Computed values

Compound & Symmetry & System & Method & Result \\
\hline
Sn1 Sr2 Te3 & Immm & - & LDA & computed lowest direct bandgap 1.221 eV \\
Cd4STe3 & Cm & - & optB88-vdW & computed lowest direct bandgap 0.325 eV \\
Al1 Ir3 Ta1 & Cmcm & - & r2SCAN+SOC & mean density of states in a window of roughly ±0.2 eV centred on E$_F$ 0.425 states/eV per atom \\
Cl1 Lu1 Mo1 O4 & P$\bar{1}$ & (001) in-plane biaxial strain of +2% & PBEsol & computed band-gap energy 2.67 eV \\